Calculated properties

[r²SCAN and r²SCAN+rVV10] Rb2CuCl3 (Pnma, #62): highest polar longitudinal frequency = 236 cm-1
[r²SCAN+U and HSE06] YFeF6 (Fm-3m, #225) (remark: has imaginary modes): highest polar longitudinal frequency = 631 cm-1